Computed values

Calculations on Ruddlesden–Popper antiperovskite Li₇O₂Br₃ (T = 300 K) with r2SCAN yield a frequency below which heat is carried in 100 nm grains (50%) of 78 cm-1 and a frequency below which heat is carried in 100 nm grains (90%) of 366 cm-1.
With r2SCAN, we obtain for α-AlCaBaF₇ (T = 300 K) a lattice thermal conductivity of 1.5 W/(m K), an isotopically pure lattice thermal conductivity of 1.5 W/(m K), a lattice thermal conductivity in 100 nm grains of 1.3 W/(m K), a lattice thermal diffusivity of 0.59 mm²/s, an isochoric heat capacity of 2.56 MJ/(m³ K) and a heat capacity weighted anharmonic linewidth percent of frequency of 3.7.
Calculations on Ag2CdSnSe2S2 (Fmm2) with HSE06 with spin–orbit coupling yield a undoped Seebeck coefficient (600 K) of -469 μV/K and a undoped Seebeck coefficient (900 K) of -325 μV/K.
With r2SCAN, we obtain for agmantinite (SnMnAg₂S₄) (T = 300 K) a median free path (heat carriers) of 25 nm, a median speed (heat carriers) of 1.5 km/s and a median lifetime (heat carriers) of 14 ps.